According to a mean-field microkinetic model on rev-vdW-DF2 (worse than guessing on published processes), the thermal ALD cycle MoF5 / purge / Si2H6 / purge for Mo on Mo(110) (doses: 10 Pa for 2 s then 100 Pa for 10 s, with 5 s purges) (remark: this model missed its lab check; some by-products' volatility is assumed; by-products leave only because the model's crowding weakens their binding; self-limited growth) has a net Mo growth per cycle (200 °C) of 7.4 atoms/nm², a net Mo growth per cycle (300 °C) of 12 atoms/nm² and a net Mo growth per cycle (400 °C) of 13 atoms/nm². At the a mean-field microkinetic model on RPBE//rev-vdW-DF2 (worse than guessing on published processes) level, the Mo3Si film grown by thermal ALD from successive MoO2Cl2, SiHCl3 and H2 exposures, in that order, on Si-terminated Mo3Si(110) (doses: 10 Pa for 2 s then 100 Pa for 10 s then 100 Pa for 10 s, with 5 s purges) (remark: this model missed its lab check; some by-products' volatility is assumed; saturation is unsure, as dense layers rebuild the surface; no growth of Mo3Si, with solid SiO2 favoured; that may be false, as this functional puts deposition too far uphill) shows a net Mo growth per cycle (200 °C) of -0.010 atoms/nm², a net Si growth per cycle (200 °C) of 0.00 atoms/nm², a net Mo growth per cycle (300 °C) of 0.057 atoms/nm² and a net Si growth per cycle (300 °C) of 0.039 atoms/nm². At the a mean-field microkinetic model on r2SCAN+rVV10//rev-vdW-DF2 (worse than guessing on published processes) level, thermal ALD of MoSi2 on Si-terminated tetragonal MoSi2(112) from Mo((CH3)3CN)2(N(CH3)2)2, then SiCl4, then H2 (doses: 10 Pa for 2 s then 100 Pa for 10 s then 100 Pa for 10 s, with 5 s purges) (remark: this model missed its lab check; growth from the precursor alone may be false; the model has no sink for the precursor's carbon, so any that stays limits growth; saturation is unsure, as dense layers rebuild the surface; no growth of MoSi2, with solid Si3N4 favoured; that may be false, as this functional puts deposition too far uphill; the precursor alone deposits more if its residues can form a compound; not yet steady) shows a net Mo growth per cycle (300 °C) of 0.0077 atoms/nm² and a net Si growth per cycle (300 °C) of 0.00 atoms/nm².